DFT results

VZr11O24 [P1]
functional: r2SCAN+U
C11: 286 GPa
C12: 160 GPa
C13: 143 GPa
C22: 334 GPa
C23: 138 GPa
C33: 350 GPa

Fe6W6C [Fd-3m]
functional: r²SCAN
R at λ = 450 nm: 54 %
R at λ = 550 nm: 58 %
R at λ = 633 nm: 61 %
R at λ = 650 nm: 61 %

Ga3Cu2Ca [P6/mmm]
functional: r²SCAN
bandwidth of hyperbolic dispersion: 0.00 eV
average imaginary part of the interband relative permittivity (800–2500 nm): 29

K2FeF5·H2O [C2/c]
functional: r2SCAN+U
Bader volume averaged over K sites: 19.4 Å³
Bader volume averaged over Fe sites: 7.2 Å³
Bader volume averaged over O sites: 17.7 Å³
Bader volume averaged over H sites: 1.5 Å³
Bader volume averaged over F sites: 16.3 Å³